DFT results

Sr5CaO6 (C2/m), electrons by HSE06 + SOC -> Seebeck coefficient at 600 K (doping 1e+18 per cm³) -607 μV/K, Seebeck coefficient at 600 K (doping 1e+19 per cm³) -409 μV/K, Seebeck coefficient at 600 K (doping 1e+20 per cm³) -218 μV/K, Seebeck coefficient at 600 K (doping 1e+21 per cm³) -66 μV/K
NaVO₂F₂ (#4), p-type transport by HSE06 + SOC -> Seebeck coefficient at 900 K (doping 1e+18 per cm³) 810 μV/K, Seebeck coefficient at 900 K (doping 1e+19 per cm³) 611 μV/K, Seebeck coefficient at 900 K (doping 1e+20 per cm³) 412 μV/K, Seebeck coefficient at 900 K (doping 1e+21 per cm³) 209 μV/K
Ag₂TiTe₃O₁₂ (#12) by r²SCAN (remark: has imaginary modes) -> most imaginary phonon frequency -11 cm-1, highest phonon frequency 890 cm-1
Mg₂MoO₄(SeO₃) (#4), at 600 kelvin by r²SCAN -> median free path (heat carriers) 8.8 nm, median speed (heat carriers) 2.5 km/s, median lifetime (heat carriers) 2.8 ps
ordered Sc₂Se₀.₅S₂.₅ (#12), at 600 kelvin by r²SCAN -> median speed (heat carriers along the best direction) 2.2 km/s, median lifetime (heat carriers along the best direction) 3.5 ps
BaSr₃Sb₂O (#107), at 600 kelvin by r2SCAN+rVV10 -> cubic forces at classical thermal displacements percent of harmonic 24, four phonon percent of heat carrying phonons scattering 15, tunnelling percent of conductivity 10
MgSnP2 (I-42d), at 300 K by r²SCAN -> frequency below which heat is carried in 100 nm grains (50%) 65 cm-1, frequency below which heat is carried in 100 nm grains (90%) 164 cm-1
Cu2SnS3 (Cc), at 300 K by r²SCAN -> cubic forces at classical thermal displacements percent of harmonic 24, four phonon percent of heat carrying phonons scattering 17, tunnelling percent of conductivity 3
Gd(SO₄)Cl (#14) by r2SCAN and HSE06 -> electronic permittivity 3.08, ionic permittivity 9.02, refractive index 1.76, birefringence 0.037, reflectance below the gap 0.075, electronic polarisability 10.0 Å³ per formula unit
ordered SrSe₀.₂₅S₀.₇₅ (#12), at 300 kelvin by r2SCAN+rVV10 -> frequency below which heat is carried in 100 nm grains (50%) 75 cm-1, frequency below which heat is carried in 100 nm grains (90%) 135 cm-1
InSe₃ (#1) by r2SCAN+rVV10 (remark: without LO-TO splitting) -> highest zone-center phonon 262 cm⁻¹
EuSbO4 (P21/c) by r²SCAN -> rms displacement at 298 K (O, a) 0.084 Å, rms displacement at 298 K (O, b) 0.079 Å, rms displacement at 298 K (O, c) 0.077 Å